Calculated properties

Formula	System	Method	Remark	Result
the gas-phase protolysis WH2Cp2 + CH3CH2OH → WH(CH3CH2O)Cp2 + H2	-	ωB97X-D3(BJ)	-	ΔS of reaction at 1 bar and 298 K -54.9 J/(mol K); ΔZPE of reaction -19.4 kJ/mol
amorphous In-Ga oxide (In:Ga = 1:5)	Ga atom (bonded to 5 O at 1.90 to 2.00 Å), defect-free, quenched sample 5	HSE06 on r2SCAN geometries	such values missed their lab check; a learned potential made the glass	gallium-71 quadrupolar coupling C_Q -13.4 MHz
zinc blende GaSb	Er on the Ga site, 1×10²⁰ cm⁻³ neutral defects, erbium relaxed off-site into a vacancy–interstitial-like configuration	PBEsol (partly with r2SCAN force constants) + T-matrix and Boltzmann transport	the same calculation in r2SCAN missed its lab check; from a small supercell, whose images affect the defect strongly; the host's gap nearly or wholly closes in this functional	mode-averaged phonon-defect scattering rate at 0.5 THz with only the interatomic force constants (IFCs) perturbed 0.38 ns⁻¹; mode-averaged phonon-defect scattering rate at 1 THz with only the interatomic force constants (IFCs) perturbed 36 ns⁻¹; mode-averaged phonon-defect scattering rate at 1.5 THz with only the interatomic force constants (IFCs) perturbed 82 ns⁻¹; mode-averaged phonon-defect scattering rate at 2 THz with only the interatomic force constants (IFCs) perturbed 120 ns⁻¹; mode-averaged phonon-defect scattering rate at 3 THz with only the interatomic force constants (IFCs) perturbed 170 ns⁻¹
pristine Co(0001)	surface Co atom (bonded to 9 Co, and to In of the adsorbate; level with the adsorbate-free surface's top heavy atom; one of 2 alike) beside reacted InCl3 (split into In (on Co) and 3 × Cl (on Co)), coverage 1.19 × 10¹⁴ cm⁻²	r2SCAN ΔSCF on r2SCAN+rVV10 geometries	its lab check passed, but had no case like this; its calibration, in a metal, may not carry over; other products may be lower; about the mean of a spin-split line	BE(Co 2p3/2) relative to the Fermi edge with single-line experimental calibration 778.36 eV